Calculated properties

Formula	Symmetry	Case	Theory	Remark	Result
monoclinic Ca₂HfTaN₄	P2/m	C_{N} (next to 3 Ca, 2 Hf and 1 Ta), substituted fraction x = 1/16	PBEsol	-	density of electronic states g(E) within roughly 0.4 eV on either side of the Fermi level 0.164 states/eV per atom
orthorhombic Sc₄As₂PS	Imma	-	r2SCAN	-	V/N 19.4 Å³ per atom
hexagonal Au₃Ag	P6₃/mmc	V_{Ag}×, 24-atom supercell	r2SCAN	doubtful	density of electronic states g(E) within roughly 0.4 eV on either side of the Fermi level 0.242 states/eV per atom
tetragonal Pd₃CuIn₂	P4/mmm	(101) surface, 9.2 Å thick film	PBEsol	-	calculated bandgap energy 0.00 eV